compound, space group, case, theory, remark, result
Ag2CuAu3I8, C2, -, r²SCAN, -, D(E) averaged from about 0.4 eV below to about 0.4 eV above E_F 0.691 states/eV per atom; enthalpy of mixing ΔH_mix from the I4̄ end members AgCu₂I₄ and AgAu₂I₄ -0.283 meV per atom
Sc₂Cu₄AlGa₅, "Cmmm, orthorhombic", -, HSE06, -, D(E) averaged from about 0.4 eV below to about 0.4 eV above E_F 0.244 states/eV per atom; ω_max(Γ) of the simulation cell 419.3 cm^-1
Hf₆O, "C2/m, monoclinic", "nitrogen at the oxygen position, 1 out of 4", PBEsol, -, D(E) averaged from about 0.4 eV below to about 0.4 eV above E_F 0.685 states/eV per atom
Mg₃Au₂Zn₄, "C2/m, monoclinic", "cadmium at the zinc position (next to 2 Au, 6 Mg and 2 Zn), 1 out of 16", HSE12s, -, D(E) averaged from about 0.4 eV below to about 0.4 eV above E_F 0.226 states/eV per atom
Hf3Rh3Ni2B, P-62m, "neutral Rh-on-Hf antisite, 27-atom cell", PBEsol, -, D(E) averaged from about 0.4 eV below to about 0.4 eV above E_F 0.472 states/eV per atom
Y₂Co₃Ge, "P6₃/mmc, hexagonal", "neutral vacancy on the yttrium sublattice, supercell size: 36 atoms", PBEsol, doubtful, D(E) averaged from about 0.4 eV below to about 0.4 eV above E_F 1.109 states/eV per atom; spin polarisation near the Fermi level -0.82 %; total magnetization of the cell 0.326 μB; largest single-site spin moment (m_max) 0.660 μB
Ba4AsSe2, Cmcm, "Al substituting for As, 25% Al", r2SCAN+D3(BJ)-ATM+SOC, -, D(E) averaged from about 0.4 eV below to about 0.4 eV above E_F 0.539 states/eV per atom
Pd₆BiO₈, "Fm3̄m, cubic", "neutral vacancy on the oxygen sublattice, supercell size: 30 atoms", PBEsol, -, D(E) averaged from about 0.4 eV below to about 0.4 eV above E_F 0.260 states/eV per atom
Sr₃Pt₄Zn₄, "I4̄2m, tetragonal", -, BEEF-vdW, -, D(E) averaged from about 0.4 eV below to about 0.4 eV above E_F 0.347 states/eV per atom
La₃IrO₇, "Cmcm, orthorhombic", -, r2SCAN+rVV10, -, D(E) averaged from about 0.4 eV below to about 0.4 eV above E_F 0.221 states/eV per atom; spin polarisation near the Fermi level -78.42 %; largest single-site spin moment (m_max) 0.954 μB
Ag₂In, "P6̄m2, hexagonal", "tin at the indium position (site 1 of 3), 1 out of 16", r2SCAN+SOC, doubtful, D(E) averaged from about 0.4 eV below to about 0.4 eV above E_F 0.252 states/eV per atom
BaCu₂Si, "R3̄m, rhombohedral", "neutral antisite silicon on the copper sublattice, supercell size: 32 atoms", r²SCAN, -, D(E) averaged from about 0.4 eV below to about 0.4 eV above E_F 0.379 states/eV per atom